First-principles data

We ran DFT (r2SCAN) on CaScMgPt2 [I-4m2] and found that its DOS at E_F with SOC is 0.44 per eV per atom and its cohesive energy with SOC is 4.57 eV/atom.
When TaWMoMn [F-43m] is calculated with DFT (r2SCAN), the DOS at E_F with SOC is 0.16 per eV per atom.